Compound  Case  Functional  Remark  Result
the reaction cyclo[CH2CH2CH2CH2CH2CH]* → cyclo[CH2CH2CH2CH2CHCH]* + H* on Co(0001)  -  RPBE//rev-vdW-DF2  not checked against measurements  ΔEr (each adsorbed species calculated separately) -0.13 eV
bare amorphous HfO₂ surface  reaction HfCl4 → HfCl3* + Cl* at a full inhibitor layer of (dimethylamino)trimethylsilane (bound by SiMe3(NMe2) → SiC3H9* + C2H6N*; 0.8 per nm²), 10 Pa gas pressure, 1.19 nm² cell  transition-state theory on HSE06-D3(BJ)//r²SCAN+rVV10  not checked against measurements; from a constrained structure, not a true saddle; one patch of a glass that a learned potential made; with estimated vibrations  log10 of the forward rate constant from the adsorbed state (s⁻¹) at 250 °C 11.5